Simulation summary

YCuSeS (space group P3m1) by at 0 K, r2SCAN → largest component of the clamped Pockels tensor 4.63 pm/V, n³r^S in the optimum orientation 108.6 pm/V, largest clamped electro-optic figure of merit n³r/ε with ε along the field 6.99 pm/V
KNbSi2O7 (space group P4bm, tetragonal) by at 0 K, r2SCAN → largest component of the clamped Pockels tensor 10.85 pm/V, n³r^S in the optimum orientation 57.0 pm/V, largest clamped electro-optic figure of merit n³r/ε with ε along the field 8.18 pm/V
BaYAlTiO6 (space group Cm, monoclinic) by at 0 K, r2SCAN → largest component of the clamped Pockels tensor 24.69 pm/V, n³r^S in the optimum orientation 266.5 pm/V, largest clamped electro-optic figure of merit n³r/ε with ε along the field 4.40 pm/V
As2TeS2 (space group P21/c, monoclinic) by at 0 K, the Pockels tensor → largest component of the clamped Pockels tensor 0.00 pm/V, best-direction ratio of clamped n³r to the dielectric constant along the field 0.00 pm/V, highest clamped EO figure of merit n³r 0.00 pm/V
LaInP2S6 (space group P21) by at 0 K, r2SCAN → largest component of the clamped Pockels tensor 4.16 pm/V, n³r^S in the optimum orientation 57.0 pm/V, largest clamped electro-optic figure of merit n³r/ε with ε along the field 4.10 pm/V
K2Ge2TaNbO10 (space group Pc, monoclinic) by at 0 K, r2SCAN → largest component of the clamped Pockels tensor 21.84 pm/V, largest clamped electro-optic figure of merit n³r/ε with ε along the field 6.58 pm/V, n³r^S in the optimum orientation 145.4 pm/V
CsNbB2O6 (space group Pmn21) by at 0 K, r2SCAN → largest component of the clamped Pockels tensor 2.24 pm/V, n³r^S in the optimum orientation 13.8 pm/V, largest clamped electro-optic figure of merit n³r/ε with ε along the field 1.30 pm/V
InAlF4 (space group Cc, monoclinic) by at 0 K, r2SCAN → largest component of the clamped Pockels tensor 38.32 pm/V, largest clamped electro-optic figure of merit n³r/ε with ε along the field 8.76 pm/V, n³r^S in the optimum orientation 264.7 pm/V